formula  system  method  remark  isotropic hyperfine parameter a(⁶⁹Ga) [MHz]  ⁶⁹Ga anisotropic hyperfine parameter b (A∥ = a + 2b) [MHz]
gallium(III) nitride  Fe_Ga-B_Ga complex, charge -1, spin 2, about C1 symmetry, nucleus: Ga with 4 N at 1.92 to 1.96 Å, 3.18 Å from the atom with the most spin  DFT-HSE06  the isotropic part lacks core polarization  8.35  0.69
monoclinic gallia  Zr_Ga-Ca_Ga complex, charge +1, spin 1/2, on the Ga site with 6 O at a mean 2.00 Å and the Ga site with 6 O at a mean 2.00 Å, about C1 symmetry, nucleus: Ga with 6 O at 1.93 to 2.07 Å, 2.07 Å from the atom with the most spin  DD-PBE0 on HSE06 geometries  the isotropic part lacks core polarization  -43.3  -0.60